compound & space group & system & functional & remark & result \\
\hline
TaNbN & P4/nmm & neutral tantalum-site vacancy (V$_{Ta}$), 24-atom cell & GGA-PBE & - & average outward displacement of the defect's nearest neighbors 0.039 angstrom; maximum atomic displacement in the host lattice 0.201 angstrom \\
Ti6GaAl5 & C2/m & neutral Al vacancy (site 1 of 3), 36-atom cell & GGA-PBEsol & - & average outward displacement of the defect's nearest neighbors 0.001 angstrom; maximum atomic displacement in the host lattice 0.025 angstrom \\
TiSSe & P3m1 & neutral selenium-site vacancy (V$_{Se}$), 27-atom cell & PBE+D3(BJ) & - & average outward displacement of the defect's nearest neighbors 0.266 angstrom; maximum atomic displacement in the host lattice 0.269 angstrom \\
AlGaMgO$_4$ & R3m & neutral oxygen-site vacancy (V$_{O}$) (next to 1 Ga and 3 Mg), 28-atom cell & GGA-PBEsol & - & average outward displacement of the defect's nearest neighbors -0.145 angstrom; maximum atomic displacement in the host lattice 0.696 angstrom \\
Mo$_4$AlCP$_2$ & P$\bar{3}$m1 & neutral molybdenum-site vacancy (V$_{Mo}$) (next to 3 C), 32-atom cell & GGA-PBE & - & average outward displacement of the defect's nearest neighbors -0.085 angstrom; maximum atomic displacement in the host lattice 0.135 angstrom \\
tetragonal WSi2 & I4/mmm & neutral Si vacancy, 27-atom cell & GGA-PBE & - & average outward displacement of the defect's nearest neighbors -0.012 angstrom; maximum atomic displacement in the host lattice 0.137 angstrom \\
TaW2MoS8 & P-6m2 & neutral W vacancy, 36-atom cell & PBE+D3(BJ) & - & average outward displacement of the defect's nearest neighbors 0.043 angstrom; maximum atomic displacement in the host lattice 0.079 angstrom \\
W$_4$S$_7$Se & Pm & neutral antisite selenium on the sulfur sublattice (Se$_{S}$) (site 5 of 7), 24-atom cell & PBE+D3(BJ) & - & average outward displacement of the defect's nearest neighbors 0.021 angstrom; maximum atomic displacement in the host lattice 0.022 angstrom \\
MgZnO$_2$ & R$\bar{3}$m & neutral magnesium-site vacancy (V$_{Mg}$), under -1.6% of biaxial strain in the (0001) plane ({111} on the underlying cubic axes), 28-atom cell & GGA-PBE & - & average outward displacement of the defect's nearest neighbors 0.179 angstrom; maximum atomic displacement in the host lattice 0.183 angstrom \\
delta3-molybdenum mononitride & - & neutral nitrogen-site vacancy (V$_{N}$) (site 2 of 2), 32-atom cell & GGA-PBE & - & average outward displacement of the defect's nearest neighbors 0.025 angstrom; maximum atomic displacement in the host lattice 0.092 angstrom \\
Hf3TiO8 & I-42m & neutral Hf vacancy (4-fold site), 24-atom cell & GGA-PBEsol & - & average outward displacement of the defect's nearest neighbors 0.247 angstrom; maximum atomic displacement in the host lattice 0.339 angstrom \\
TiCoGe$_2$Si$_2$ & R3m & neutral silicon-site vacancy (V$_{Si}$) (10-fold site), 24-atom cell & GGA-PBE & - & average outward displacement of the defect's nearest neighbors -0.040 angstrom; maximum atomic displacement in the host lattice 0.545 angstrom \\
CsCl-type MgPd & - & neutral antisite palladium on the magnesium sublattice (Pd$_{Mg}$), 32-atom cell & r²SCAN & - & average outward displacement of the defect's nearest neighbors 0.036 angstrom; maximum atomic displacement in the host lattice 0.066 angstrom \\
La$_2$Pd$_2$ZnSn & Pc & neutral tin-site vacancy (V$_{Sn}$), 24-atom cell & GGA-PBEsol & - & average outward displacement of the defect's nearest neighbors -0.309 angstrom; maximum atomic displacement in the host lattice 0.653 angstrom \\
ScInSi$_2$O$_7$ & C2 & neutral oxygen-site vacancy (V$_{O}$) (site 3 of 4), 33-atom cell & r²SCAN & - & average outward displacement of the defect's nearest neighbors -0.328 angstrom; maximum atomic displacement in the host lattice 0.329 angstrom \\
GeSi$_{13}$ & R3m & neutral silicon-site vacancy (V$_{Si}$) (site 2 of 13), 42-atom cell & GGA-PBE & - & average outward displacement of the defect's nearest neighbors -0.254 angstrom; maximum atomic displacement in the host lattice 0.563 angstrom \\
InGaN$_2$ & P3m1 & neutral gallium-site vacancy (V$_{Ga}$) (site 1 of 3), 36-atom cell & GGA-PBEsol & - & average outward displacement of the defect's nearest neighbors 0.351 angstrom; maximum atomic displacement in the host lattice 0.402 angstrom \\
CdHgTe2 & P3m1 & neutral Te vacancy (next to 3 Cd and 1 Hg), 36-atom cell & GGA-PBEsol & - & average outward displacement of the defect's nearest neighbors -0.648 angstrom; maximum atomic displacement in the host lattice 3.827 angstrom \\
TaMoCo$_4$ & F$\bar{4}$3m & neutral cobalt-site vacancy (V$_{Co}$), 24-atom cell & GGA-PBEsol & doubtful: the result may have an error that comes from the set-up or the analysis & average outward displacement of the defect's nearest neighbors -0.084 angstrom \\
BaCl2 & Pnma & neutral Ba vacancy, 24-atom cell & GGA-PBEsol & - & average outward displacement of the defect's nearest neighbors -0.036 angstrom; maximum atomic displacement in the host lattice 2.137 angstrom \\
TiTaAgAl$_3$ & Amm2 & neutral antisite titanium on the tantalum sublattice (Ti$_{Ta}$), 36-atom cell & GGA-PBE & - & average outward displacement of the defect's nearest neighbors -0.009 angstrom; maximum atomic displacement in the host lattice 0.040 angstrom \\
matlockite-type BaFCl & P4/nmm & neutral fluorine-site vacancy (V$_{F}$), 24-atom cell & GGA-PBEsol & - & average outward displacement of the defect's nearest neighbors 0.031 angstrom; maximum atomic displacement in the host lattice 0.031 angstrom \\
HfZrCN & R3m & neutral zirconium-site vacancy (V$_{Zr}$), 28-atom cell & GGA-PBE & - & average outward displacement of the defect's nearest neighbors 0.110 angstrom; maximum atomic displacement in the host lattice 0.129 angstrom \\
Cu$_2$AlGaS$_4$ & I$\bar{4}$ & neutral antisite aluminum on the gallium sublattice (Al$_{Ga}$), 32-atom cell & r²SCAN & - & average outward displacement of the defect's nearest neighbors -0.024 angstrom; maximum atomic displacement in the host lattice 0.026 angstrom \\